[DD-PBE0 on HSE06 geometries] bixbyite In2O3, defect pair of a F interstitial defect and a F interstitial defect, charge -1, spin 1/2, about C1 symmetry, nucleus: In with 1 F at 2.16 Å and 6 O at 2.16 to 2.26 Å, 2.16 Å from the atom with the most spin (remark: the isotropic part lacks core polarization): isotropic ¹¹⁵In hyperfine coupling a = -69.0 MHz, axial ¹¹⁵In hyperfine coupling b (A∥ = a + 2b) = -1.50 MHz